Simulation summary

| crystal | symmetry | case | theory | average volume per atom [Å3/atom] |
|---|---|---|---|---|
| Ni5CdP3 | Cmcm, orthorhombic | - | r²SCAN | 12.9 |
| ThP2O7 | C2/c, monoclinic | - | r2SCAN+rVV10 | 17.6 |
| RbTlSe2 | I-4m2, tetragonal | - | r2SCAN+rVV10 | 31.5 |
| CeCrFeB6 | Imm2 | no spin | r²SCAN | 9.0 |